Calculated properties

At the PET-OMat-S (machine-learned potential) level, VRh2Ga in P4/mmm shows a lowest zone-centre optic mode frequency (negative when imaginary) of 107.8 cm-1.
At the r²SCAN level, a (101)-oriented surface of Y5RuAg4 in P4/mmm (10.3 Å thick) shows a surface energy per unit area of 1.3 J/m2.
At the r²SCAN level, a neutral niobium-on-vanadium antisite (Nb_V) (next to 1 V) in Nb3V4Sn2 in P-3m1 (36 atoms/cell) (remark: doubtful: the cells may be in different spin or electronic states, so their differences needn't come from the stated change) shows a maximum displacement of a host atom from its unrelaxed position of 0.105 Å.
According to r2SCAN+rVV10, an iridium dopant on a germanium site (IrGe) in Ti4Co7Ge6 in Im-3m (1 of 12 replaced) has a DOS within ~0.4 eV of E_F of 0.576 states/eV per atom.
According to HSE06, a (100)-oriented surface of Ta6WC7 in C2/m (9.8 Å thick) has an E_vac − E_F of 3.7 eV.
At the PET-OMAD-S (machine-learned potential) level, a neutral Te vacancy in Be2CdHgTe4 in I-4 (40-atom cell, from the pure elements) shows a ΔE_f of 2.3 eV.
At the PET-OMAD-S (machine-learned potential) level, Rh3Sn in Pm-3m shows a G_Hill of 91.37 GPa, a modulus of elasticity (Hill average) of 240.7 GPa, an elastic constant C11 of 295.4 GPa, an elastic constant C12 of 181.9 GPa, an elastic constant C44 of 125.7 GPa and a ν (Hill average) of 0.317.
According to vdW-DF2, a freestanding sheet of YbOBr in P4/nmm (layer count 2) (remark: 4f levels left out) has an ionization energy of 7.6 eV.